DFT results

We ran r²SCAN+rVV10 on KLi₈Ba₁₅Sc₈Si₁₆ (P1) and found that its shear modulus is 20 GPa and its Young's modulus is 51 GPa. When CaBi2S4 (R-3m) is calculated with DFT-HSE06, the net magnetic moment is 0.00 μB/atom. We ran DFT-r2SCAN on CoRuP₂ (P2₁/m) and found that its density is 7.35 g/cm³, its energy above competing phases is 32 meV/atom, its cohesive energy is 5.00 eV/atom and its states at Fermi level is 0.24 per eV per atom. We ran DFT (LDA) on Y16AlSi11 (P-4) and found that its calculated band gap is 0.00 eV. When BiScO₄ (P2/c) is calculated with HSE06+D3, the calculated least direct gap is 2.97 eV, the calculated band gap with spin-orbit coupling is 2.97 eV, the density is 7.21 g/cm³ and the energy above competing phases is 39 meV/atom. When TlCuZn₇Be₇S₁₆ (R3m) is calculated with DFT-r2SCAN, the net magnetic moment is 0.00 μB/atom. We ran DFT-r2SCAN on SnSeS (Pmn2₁) and found that its formation energy is -0.45 eV/atom. We ran DFT-r2SCAN on YAlO3 (R-3c) and found that its density is 5.39 g/cm³, its energy above competing phases is 26 meV/atom and its cohesive energy is 6.86 eV/atom. Measurements on YAlO3 (perovskite, Pnma) find a density of 5.35 g/cm³ (from unit-cell volume).